DFT results

Task: estimate the HISS + transition-state theory with a kT/h prefactor result for a near-interface dangling-bond defect on a Si atom bonded to three O atoms, in SiO2 on (001) silicon (model 2) (2.6 Å into the amorphous SiO2 from interface 1, total charge 0, reaction: Si-H + H2S → Si-SH + H2) (remark: one path at one site in one model; more than one step, with one saddle converged; not checked against measurements).
Answer: log10 of the zero-point-corrected forward rate per second (at 125 °C) -19.1, log10 of the zero-point-corrected forward rate per second (at 400 °C) -5.8, log10 of the zero-point-corrected reverse rate per second (at 125 °C) -18.3 and log10 of the zero-point-corrected reverse rate per second (at 400 °C) -5.3

Task: estimate the r2SCAN + transition-state theory with a kT/h prefactor result for a Si DB with three C nearest neighbours near the interface of SiO2/4H-SiC, polar faces (0.8 Å into the 4H-SiC from interface 1, the Si face, (0001), of 4H-SiC against SiO2, total charge 0, reaction: Si-H → bare Si + H on a nearby anion) (remark: one path at one site in one model; the same calculation in HSE06 missed its lab check).
Answer: log10 of the zero-point-corrected forward rate per second (at 125 °C) -25.0 and log10 of the zero-point-corrected forward rate per second (at 400 °C) -9.3